cubic Tl₄VBr₆ (Im3̄m, #229) was studied in r2SCAN+U+rVV10, where its density equals 5.66 g/cm³ and its energy above competing phases equals 80 meV/atom.

Within r²SCAN, Tl2AgSbSe4 (R3m) is found to have a density of 7.66 g/cm³, an energy above competing phases of 29 meV/atom, a cohesive energy of 2.76 eV/atom and a states at Fermi level of 0.17 per eV per atom.

cubic BeF₂ (beryllium fluoride) (Fd3̄m, #227) was studied in r²SCAN, where its density equals 1.73 g/cm³ and its cohesive energy equals 5.33 eV/atom. In the lab, it shows a cohesive energy of 359.4 kcal/mol (β-cristobalite). In the lab, BeF2 (amorphous) shows a density of 1.986 g/cm³ (298 K).

Within r²SCAN, cubic KCu₃V₄O₁₂ (Im3̄, #204) is found to have a density of 5.41 g/cm³, an energy above competing phases of 75 meV/atom, a cohesive energy of 5.27 eV/atom and a states at Fermi level of 0.24 per eV per atom.

A-site-ordered perovskite CeCu₃Cr₄O₁₂ was studied in HSE06, where its density equals 6.31 g/cm³.

Cr2PaWO8 (P2) was studied in r²SCAN, where its density equals 7.85 g/cm³ and its cohesive energy equals 6.38 eV/atom.

Within PBE, rhombohedral TmMg₃ (R3̄m, #166) is found to have a density of 4.05 g/cm³, an energy above competing phases of 10 meV/atom and a states at Fermi level of 0.84 per eV per atom.

Within r²SCAN, orthorhombic LuB₂C₂ (Pbam, #55) is found to have a density of 7.38 g/cm³, an energy above competing phases of -11 meV/atom, a cohesive energy of 6.90 eV/atom and a states at Fermi level of 0.16 per eV per atom.

rhombohedral LiVF₃ (R3c, #161) was studied in r2SCAN+U, where its density equals 3.51 g/cm³ and its energy above competing phases equals 23 meV/atom.

Within r²SCAN, tetragonal NaLa₂Ni₂N₃ (I4/mmm, #139) is found to have a density of 5.85 g/cm³, a cohesive energy of 4.88 eV/atom and a states at Fermi level of 0.411 per eV per atom.

Within r2SCAN+U, Rb2Na4O3 (P-3m1) is found to have a density of 3.01 g/cm³ and an energy above competing phases of 33 meV/atom.

Within r²SCAN, rhombohedral Sr₈Mn₂As₂O₇ (R3̄m, #166) is found to have a density of 5.06 g/cm³, an energy above competing phases of 95 meV/atom and a cohesive energy of 4.79 eV/atom.

Within r²SCAN, Hf3Ni2Si3 (Cmcm) is found to have a density of 10.16 g/cm³, an energy above competing phases of -1 meV/atom, a cohesive energy of 6.20 eV/atom and a states at Fermi level of 0.40 per eV per atom. When Hf3Ni2Si3 (Cmcm) is measured, the density is 9.97 g/cm³ (orthorhombic, X-ray density, X-ray diffraction).

Within PBE, HfMo4Ge3 (Ima2) is found to have a density of 10.17 g/cm³, an energy above competing phases of 56 meV/atom, a cohesive energy of 5.59 eV/atom and a states at Fermi level of 0.58 per eV per atom.

monoclinic Na₅Sc₃Mo₂O₁₀ (C2/m, #12) was studied in r²SCAN, where its density equals 4.39 g/cm³, its energy above competing phases equals 48 meV/atom and its cohesive energy equals 5.46 eV/atom.

Within r2SCAN+U, orthorhombic KNaU₂O₆ (Pmc2₁, #26) is found to have a density of 6.95 g/cm³ and an energy above competing phases of 20 meV/atom.